Compound	Symmetry	Theory	Result
tetragonal Hf2Ag	I4/mmm	r²SCAN	unscreened Drude plasma frequency ħω_p 3.66 eV; lowest principal unscreened plasma frequency 3.44 eV; lowest bulk plasmon energy 13.48 eV; absorptance averaged over the solar spectrum in the opaque limit 45 %; light transmittance τ_v of a 10 nm layer 24 %; spectral extent of optical hyperbolicity 0.00 eV
rhombohedral La3Rh2	R-3c	r²SCAN	average atomic basin volume of lanthanum from Bader analysis 28.2 Å^3; average atomic basin volume of rhodium from Bader analysis 31.3 Å^3
MgRhSi2	Cmcm	r²SCAN	average QTAIM charge of Mg 1.62 e; average QTAIM charge of Rh -1.73 e; average QTAIM charge of Si 0.06 e
Mg2ZrRh3	P-3m1	r²SCAN	absorption cross section per unit volume of a small sphere in water from 400 to 700 nm 17 μm²/μm³; absorption cross section per unit volume of a small sphere in water from 700 to 1350 nm 5.2 μm²/μm³
monoclinic Sb2Te2O7	C2/m	r2SCAN+rVV10	electron occupation of the 5p subshell per tellurium atom 1.9; band center ε_5p − E_VBM of occupied Te states -4.98 eV; electron occupation of the 2p subshell per oxygen atom 5.0; band center ε_2p − E_VBM of occupied O states -3.44 eV
tetragonal MnPd3Zn12	P4/mmm	r²SCAN	m(Mn) 3.59 μB
triclinic C13H9F2NO	P-1	r2SCAN+rVV10	band-gap shift per unit pressure -45.6 meV/GPa; theoretical V(dE_g/dV) 0.67 eV; theoretical dE_g^dir/d ln V 1.13 eV; bulk modulus −V(∂P/∂V) 14.8 GPa
orthorhombic FePd6Cu5	Cmmm	r²SCAN	electron occupation of the 3d subshell per iron atom 6.3; occupied Fe 3d band centre relative to E_F -4.20 eV; electron occupation of the 4d subshell per palladium atom 9.5; occupied Pd 4d band centre relative to E_F -2.90 eV; electron occupation of the 3d subshell per copper atom 9.8; occupied Cu 3d band centre relative to E_F -2.16 eV
monoclinic Sb2As	C2/m	r2SCAN+rVV10	CIELAB lightness L* 94; CIE 1976 a* coordinate 0.00; b* (CIELAB color) -1; chroma (C*_ab) 1
Zr2ZnSi2	C2/m	r²SCAN	shear modulus of elasticity 88.4 GPa; Young's modulus 219 GPa; transverse contraction ratio 0.24; theoretical density 5.98 g/cm³; bulk modulus −V(∂P/∂V) 139 GPa; universal anisotropy index A^U 0.22
tetragonal Nb4Ir5Al	P4/mmm	r²SCAN	Re(ε) at 633 nm 13; ε_2 at 633 nm 22
NaH2PO4	P21/c	r²SCAN	electron occupation of the 1s subshell per hydrogen atom 0.4; band center ε_1s − E_VBM of occupied H states -7.29 eV; electron occupation of the 3p subshell per phosphorus atom 1.1; band center ε_3p − E_VBM of occupied P states -4.98 eV; electron occupation of the 2p subshell per oxygen atom 5.0; band center ε_2p − E_VBM of occupied O states -2.67 eV
PbZrO3	R-3	r2SCAN+rVV10 shifted to the HSE06 gap	optical absorption edge at 1 μm⁻¹ (direct transitions only) 4.64 eV; theoretical blueshift of the absorption onset from the bandgap 0.77 eV; optical absorption edge at 10 μm⁻¹ (direct transitions only) 4.66 eV; direct contribution to the absorption coefficient at 589 nm 0.00 per μm; ideal solar conversion efficiency of a 0.5 micron thick PV cell without phonon-assisted absorption 0.0 %
C12H14N4O6Zn	P-1	r²SCAN	r²SCAN bandgap excluding SOC 2.68 eV
monoclinic Li2BiMnS4	P2/m	r²SCAN	size of the spin moment per manganese atom with spin-orbit interaction included 3.93 μB; total spin moment (SOC included) 4.00 μB per formula unit
C14H13N3OS	P-1	HSE06	theoretical smallest valence-to-conduction band separation at the same k-point 3.49 eV; theoretical E_gap with SO coupling 3.43 eV
orthorhombic RbAg2TaS4	Ama2	r2SCAN+rVV10	Ta quadrupolar coupling constant C_Q (absolute value) 316 MHz; highest Ta NQR frequency 67.2 MHz
Y2Fe2CP2	C2/m	HSE06	theoretical band gap E_g 0.0 eV
Sr2YWO6	C2/m	r2SCAN+U	m_n* at 5° to the bc-plane normal 0.69 m_e; m_e* perpendicular to that axis 1.3 m_e
monoclinic CsNa2Be6(BO3)5	C2	r²SCAN	hole effective mass at 16° from the a axis 5.5 m_e; hole effective mass at 16° from the normal to the ab plane 17 m_e; hole effective mass along b 40 m_e
tetragonal Nb2RuB2	P4/mnc	r²SCAN	formation energy -0.7 eV per atom
monoclinic Pr4Mg7Ge6	C2/m	r²SCAN	electron occupation of the 5d subshell per praseodymium atom 2.4; occupied Pr 5d band centre relative to E_F -2.25 eV; electron occupation of the 4s subshell per germanium atom 1.5; occupied Ge 4s band centre relative to E_F -8.71 eV; electron occupation of the 4p subshell per germanium atom 3.8; occupied Ge 4p band centre relative to E_F -2.40 eV
ZrNiIn	Pmma	r²SCAN	Zr 4d partial density of states at the Fermi level per eV per Zr atom 0.56; Ni 3d partial density of states at the Fermi level per eV per Ni atom 0.29; In 5s partial density of states at the Fermi level per eV per In atom 0.012; In 5p partial density of states at the Fermi level per eV per In atom 0.14
tetragonal Zr2Pd2AgAuIn2	P-4m2	r²SCAN	Re(ε) at 633 nm 0.76; ε_2 at 633 nm 12
orthorhombic Y3SbS	Pnma	r2SCAN+rVV10	magnetisation μ_0M 0.042 T; P(E_F) 17 %
triclinic (NH4)2Mo4O13	P-1	r2SCAN+rVV10 shifted to the HSE06 gap	index of refraction at 16° to the b-axis for a wavelength of 589 nm 2.07; n (λ = 589 nm, E at 9° to a) 2.10; refractive index (589 nm, nearly ⊥ ab plane) 2.12
orthorhombic YRuGa	Pnma	r²SCAN	V/N 19 Å3/atom
monoclinic HfMoAs4	Cm	r²SCAN	V/N 18 Å3/atom
tetragonal PdAl4Si	I41/amd	r²SCAN	closest Pd–Al contact distance 2.53 Å; closest Al–Si contact distance 2.60 Å
cubic Ti2IrGa	F-43m	r²SCAN	V/N 15 Å3/atom
monoclinic CsRbVS3	C2/m	r2SCAN+rVV10	energy above the convex hull 0.0 meV per atom; crystal binding energy relative to isolated atoms 4.05 eV per atom; theoretical density 3.26 g/cm³
orthorhombic Cu5Al	Cmmm	r²SCAN	average atomic basin volume of copper from Bader analysis 12.8 Å^3; average atomic basin volume of aluminum from Bader analysis 7.0 Å^3